Calculations on the (0 1 0) Cu2NiRh surface (No. 12) (t_film = 3.8 Å) with hybrid DFT (HSE06) yield a net spin moment of 0.49 μ_B/atom.
Calculations on the (0 0 1) SrBa2S3 surface (No. 71) (t_film = 13.2 Å) with vdW-DF3-opt2 yield a calculated min. direct gap of 1.971 eV.
With BEEF-vdW, we obtain for Bi3Pd12Cr (No. 123) a DOS within ~0.4 eV of E_F of 0.641 states/eV per atom, a spin polarization near E_F of 32.63 % and a highest spin magnetic moment among all atomic sites of 3.459 μB.
With HISS, we obtain for a two-dimensional crystal of WTa4Se10 a DOS within ~0.4 eV of E_F of 0.237 states/eV per atom.
With hybrid DFT (HSE06), we obtain for P substituting for Te (next to 2 Mg and 2 Zn) in MgZn3Se2Te2 (Cm) (8.33% P) a calculated widest band gap in the vicinity of the Fermi level of 1.375 eV and a calculated HOMO-LUMO gap of 0.000 eV.
With rVV10, we obtain for Bi2AuF12 (No. 2) (remark: without LO-TO splitting) a highest-frequency Γ mode without LO–TO splitting of 576 cm⁻¹.
Calculations on the (0 0 1) PtSbAs surface (No. 14) (t_film = 12.5 Å) with DFT (PBEsol) yield a surface energy of 0.89 J/m2.
Calculations on ZnTi4N2 (No. 63) with AM05 yield a DOS within ~0.4 eV of E_F of 0.478 states/eV per atom.
When Pd (fcc, Fm-3m) is measured, the mean surface energy is 2.1 J/m². With EAM (force field), we obtain for the (0001) surface of Pd (R-3m) (6.8 Å film) a surface energy of 1.21 J/m2.
With SOGGA, we obtain for Nb5VIrAu (Pmm2) a calculated band-gap energy of 0.00 eV.
Calculations on the (1 0 0) CuAgCaSi2 surface (No. 119) (t_film = 8.2 Å) with DFT-LDA yield an electron work function of 4.18 eV.
With r2SCAN+SOC, we obtain for a Sn_{Hf} center in Zr3HfN2 (No. 65) (sublattice concentration 1/4) a DOS within ~0.4 eV of E_F of 0.445 states/eV per atom.